With r2SCAN meta-GGA, we obtain for migration of the P interstitial in Mo3Si (trimolybdenum silicide) [Pm-3n] (highest TS for 3D diffusion, P coordination: 5 Mo + 2 Si, off-lattice host Mo) (remark: rough, from a coarse k-mesh) a V_rel of 19.5 Å³. With harmonic transition-state theory on RPBE//rev-vdW-DF2, we obtain for *IrCl3 → *IrCl2 + *Cl on CH3*-precovered Ir(111), 7.8 CH3* nm⁻² (1.03 nm² of surface per periodic cell) (remark: may be too fast, as any rise to the separated fragments isn't counted; the reactant is unbound in this method, so this means little) a lg(k_fwd/s⁻¹) at 200 °C of 7.6, a lg(k_fwd/s⁻¹) at 300 °C of 8.5 and a lg(k_fwd/s⁻¹) at 400 °C of 9.2. With r2SCAN+rVV10, we obtain for CF2 adsorbed on α-cristobalite SiO2(101) with 4.9 Si-H per nm² (coverage 0.61 per nm², intact) (remark: at best metastable, as a reacted form is lower in r2SCAN+rVV10) a net Bader charge of the adsorbate of 0.00 e and a vacuum level shift upon adsorption of -0.08 eV. Calculations on Al(N(CH3)2)(EtCp)* → Al(N(CH3)2)* + (EtCp)* at the Al/Ru-terminated RuAl(110) surface with harmonic transition-state theory on optB88-vdW//rev-vdW-DF2 (remark: the same calculation in rev-vdW-DF2 missed its lab check on barriers; an adsorbate's ring lies on the surface, and has nearly left its metal; the barrier may be far too high, as the top wasn't joined to the reactant; no saddle, as the path falls straight to the products) yield a lg(k_fwd/s⁻¹) at 200 °C of 11.5, a lg(k_fwd/s⁻¹) at 300 °C of 12.0 and a lg(k_fwd/s⁻¹) at 400 °C of 12.4. Calculations on a Zn atom (bonded to 4 O; 3.92 Å from the defect) at interstitial H (charge +1; as a hydroxyl; nearest metals Zn at 2.3 Å, Zn at 2.3 Å, Zn at 2.5 Å, Zn at 2.6 Å and Zn at 2.6 Å) in amorphous GaZnO_x (Ga/Zn = 1/5) with r2SCAN meta-GGA (remark: not checked against measurements; a learned potential made the glass; without the cell's charged background, about 0.2 eV higher per unit of positive charge; with the core hole its sign may differ) yield an initial-state Zn 1s binding energy relative to the average for zinc in the defect-free film of 0.19 eV and an initial-state Zn 1s core-level binding energy shift relative to the same atom in the defect-free structure of 0.15 eV. With harmonic transition-state theory on RPBE//rev-vdW-DF2, we obtain for the reaction Rh(CH2CHCHCH2)(Cp)* → Rh(cyclo[CCHCHCHCH])(CH2CHCHCH2)* + H* on Rh(211) precovered with 7.9 O per nm² (1.78 nm² of surface per periodic cell) (remark: the surface itself rearranges; the layer rearranges into a higher form than its reference, and a lower one may exist; may be too fast, as any rise to the separated fragments isn't counted) a log10 of the probability of reaction per impinging gas molecule at 300 °C, provided the layer does not block it of -19.7. Calculations on a freestanding 1.19 nm thick membrane with (111) surface orientation, made of Ag (metallic silver) [Fm-3m] (5-atomic-layer slab, ordered N adsorption on the top side at a coverage of 6.9 × 10¹⁴ atoms/cm²) with PBEsol on rescaled r2SCAN geometries (remark: this method missed its lab check on elements' work functions) yield a mean work function φ (upper and lower surfaces) of 5.38 eV. Calculations on a nearest-neighbor C_As–S_As pair in GaAs (gallium monoarsenide) (charge 0, atom: Ga with 1 C at 2.02 Å, 2 As at 2.49 Å and 1 S at 2.69 Å, 2.0 Å from the defect) with HSE06 ΔSCF on r2SCAN geometries (remark: such values missed their lab check, which had only other elements; one k-point can split like atoms by about 0.3 eV) yield a Ga 2p XPS chemical shift relative to the defect-free host of 0.33 eV. Calculations on B on Si's site next to F on O's site in HfSiO4 [I41/amd] (in its lowest form at each charge) with HSE06 hybrid DFT (remark: not checked against measurements) yield a defect relaxation volume for q = 0 of -3.9 Å³, a slope of the defect formation energy versus biaxial strain in the (001) plane (tensile positive) for charge state 0 of 42 meV/%, a dE_f/dε for uniaxial stress ∥ [100] (ε > 0 in tension, q = 0, min. over orientations) of -14 meV/% and a strain derivative of the defect formation energy for uniaxial stress along [100] (tensile strain positive), charge state 0, maximum over defect orientations of 54 meV/%. Calculations on Br_O in alpha-molybdic anhydride [Pnma] (Wyckoff 4c, CN = 1 (Mo), d_avg = 1.67 Å, μi = μi(elemental phase)) with HSE06 hybrid DFT (remark: a lower state may be missing; not checked against measurements) yield a formation energy (EF = Eg/2) of 2.03 eV, an energetically most favorable charge state, Fermi level halfway between VBM and CBM of 1 e, a formation energy in the +1 charge state with the Fermi level at the valence band maximum of 0.27 eV and a formation energy in the 0 charge state with the Fermi level at the valence band maximum of 2.69 eV. Calculations on Ag_i in tetragonal barium metatitanate with r2SCAN with HSE06 band edges (remark: the perfect host is probably unstable at 0 K; a lower state may be missing; less sure for a partly filled d or f shell; the host's gap is unsure) yield a (+3/+2) thermodynamic transition level above the valence band edge of 1.53 eV, a (+3/+2) thermodynamic transition level below the conduction band edge of 1.78 eV, a (+2/+1) thermodynamic transition level above the valence band edge of 2.00 eV and a (+2/+1) thermodynamic transition level below the conduction band edge of 1.31 eV. Calculations on a Ga atom (bonded to 4 O; 3.12 Å from the defect) at interstitial H (charge -1; as H on metal; nearest metals Zn at 1.7 Å, Ga at 1.7 Å, Zn at 2.8 Å, Ga at 3.1 Å and Ga at 3.1 Å) in amorphous GaZnO_x (Ga/Zn = 5/1) with r2SCAN meta-GGA (remark: not checked against measurements; a learned potential made the glass; usually not the lowest form at this charge; without the cell's charged background, about 0.2 eV higher per unit of positive charge; with the core hole its sign may differ) yield an initial-state Ga 1s binding energy relative to the average for gallium in the defect-free film of -0.28 eV and an initial-state Ga 1s core-level binding energy shift relative to the same atom in the defect-free structure of 0.04 eV.